{"compound": "a free-standing (001) film of 6 cation layers cut from tetragonal (P42/nmc) Hf0.5Zr0.5O2", "system": "indexed on a 3.6 × 3.6 × 5.2 Å cell, Hf and Zr in alternate planes, with 1 × (O replaced by NH) on each face per 26 Å² cell", "method": "r2SCAN+rVV10", "remark": "not checked against measurements", "cation Bader charge averaged over cation layer 1 on both sides (layer 1 = outermost) [e]": 2.56, "cation Bader charge averaged over cation layer 2 on both sides (layer 1 = outermost) [e]": 2.67, "cation Bader charge averaged over cation layer 3 on both sides (layer 1 = outermost) [e]": 2.67}
{"compound": "unsupported (110) nanosheet comprising 12 cationic layers of orthorhombic Pca21-HfO2", "system": "c as the polar axis, unpassivated", "method": "r2SCAN+rVV10", "remark": "not checked against measurements", "cation Bader charge averaged over cation layer 1 on both sides (layer 1 = outermost) [e]": 2.57, "cation Bader charge averaged over cation layer 2 on both sides (layer 1 = outermost) [e]": 2.65, "cation Bader charge averaged over cation layer 3 on both sides (layer 1 = outermost) [e]": 2.66, "cation Bader charge averaged over cation layer 4 on both sides (layer 1 = outermost) [e]": 2.66, "cation Bader charge averaged over cation layer 5 on both sides (layer 1 = outermost) [e]": 2.66, "cation Bader charge averaged over cation layer 6 on both sides (layer 1 = outermost) [e]": 2.66}
{"compound": "a free-standing (110) film of 8 cation layers cut from monoclinic (P21/c) ZrO2", "system": "at +1.5% biaxial strain, bare", "method": "r2SCAN+rVV10", "remark": "not checked against measurements", "cation Bader charge averaged over cation layer 1 on both sides (layer 1 = outermost) [e]": 2.60, "cation Bader charge averaged over cation layer 2 on both sides (layer 1 = outermost) [e]": 2.65, "cation Bader charge averaged over cation layer 3 on both sides (layer 1 = outermost) [e]": 2.67, "cation Bader charge averaged over cation layer 4 on both sides (layer 1 = outermost) [e]": 2.67}
{"compound": "a free-standing (101) film of 6 cation layers cut from rutile (P42/mnm) TiO2", "system": "2×1 cell, with 2 × (O added as a peroxide) on each face per 50 Å² cell", "method": "r2SCAN+rVV10", "remark": "not checked against measurements", "cation Bader charge averaged over cation layer 1 on both sides (layer 1 = outermost) [e]": 2.29, "cation Bader charge averaged over cation layer 2 on both sides (layer 1 = outermost) [e]": 2.35, "cation Bader charge averaged over cation layer 3 on both sides (layer 1 = outermost) [e]": 2.37}
{"compound": "freestanding (11-20)-oriented film of wurtzite GaN (P63mc, 10 cation layers thick)", "system": "before adsorption", "method": "r2SCAN+rVV10", "remark": "not checked against measurements", "cation Bader charge averaged over cation layer 1 on both sides (layer 1 = outermost) [e]": 1.52, "cation Bader charge averaged over cation layer 2 on both sides (layer 1 = outermost) [e]": 1.62, "cation Bader charge averaged over cation layer 3 on both sides (layer 1 = outermost) [e]": 1.61, "cation Bader charge averaged over cation layer 4 on both sides (layer 1 = outermost) [e]": 1.62, "cation Bader charge averaged over cation layer 5 on both sides (layer 1 = outermost) [e]": 1.62}